Calculated properties

Crystal & Case & Theory & Remark & Result \\
\hline
near-interface N vacancy complexed with 2 F atoms for Si$_3$N$_4$ on the polar faces of GaN & Si$_3$N$_4$/GaN interface #2 (N-polar, (000-1)), 1.4 Å on the amorphous Si$_3$N$_4$ side & HSE & one site in one model; this method missed its lab check & isotropic N-14 hyperfine coupling of the atom with the most spin (charge state +2) 35.6 MHz \\
vacant O site with 2 N occupying 2 adjacent O sites, near the amorphous Al$_2$O$_3$/amorphous SiO$_2$ interface & in the amorphous Al$_2$O$_3$, 1.2 Å away from interface 1 & HSE & one site in one model; this method missed its lab check & isotropic N-14 hyperfine coupling of the atom with the most spin (charge state +1) 32.6 MHz \\
N_O defect near the interface of SiO$_2$ with the polar faces of Al$_{0.25}$Ga$_{0.75}$N & amorphous SiO$_2$ on Al$_{0.25}$Ga$_{0.75}$N(000-1) (N face), interface no. 2, 1.2 Å from the interface into the SiO$_2$, site with 2 Si nearest neighbours & HSE & one site in one model; this method missed its lab check & isotropic N-14 hyperfine coupling of the atom with the most spin (charge state 0) 33.6 MHz \\
an N dangling bond (backed by two Si and one Ga) with added F near the interface of Si3N4 on the polar faces of Al0.25Ga0.75N & 1.3 Å into the amorphous Si3N4 from interface 1, the metal face, (0001), of Al0.25Ga0.75N against Si3N4 & HSE & one site in one model; the passivant doesn't stay bonded at the defect; the defect moves or rebonds away from this site; this method missed its lab check & isotropic N-14 hyperfine coupling of the atom with the most spin (charge state -1) 18.3 MHz \\
Al vacancy in the interfacial region of pseudomorphic Al$_{0.5}$Ga$_{0.5}$N on GaN(0001) & 1.0-Å depth in Al$_{0.5}$Ga$_{0.5}$N relative to interface 2, where Al$_{0.5}$Ga$_{0.5}$N meets the (000-1) N-face of GaN, 4 bonds to N & HSE & one site in one model; the defect moves or rebonds away from this site; this method missed its lab check & isotropic N-14 hyperfine coupling of the atom with the most spin (charge state +4) 30.5 MHz \\
vacant O site with 2 N occupying 2 adjacent O sites, near the amorphous Al$_2$O$_3$/amorphous InGa$_3$Zn$_2$O$_8$ interface & in the amorphous InGa$_3$Zn$_2$O$_8$, 0.3 Å away from interface 1 & HSE & one site in one model; involves a charge at which two N have bonded as N2 or its anion; this method missed its lab check & isotropic N-14 hyperfine coupling of the atom with the most spin (charge state +5) 14.6 MHz \\
vacant O site with 2 N occupying 2 adjacent O sites, near the amorphous HfO$_2$/amorphous SiO$_2$ interface & in the amorphous HfO$_2$, 0.3 Å away from interface 1 & HSE & one site in one model; involves a charge at which two N have bonded as N2 or its anion; the defect moves or rebonds away from this site; this method missed its lab check & isotropic N-14 hyperfine coupling of the atom with the most spin (charge state +5) 16.5 MHz \\
Ga vacancy near the pseudomorphic Al$_{0.25}$Ga$_{0.75}$N/GaN(0001) interface & 6.2 Å into GaN from interface 1, Ga-polarity (0001) face of GaN touching Al$_{0.25}$Ga$_{0.75}$N, 4 bonds to N & HSE & one site in one model; this method missed its lab check & isotropic N-14 hyperfine coupling of the atom with the most spin (charge state 0) 12.6 MHz \\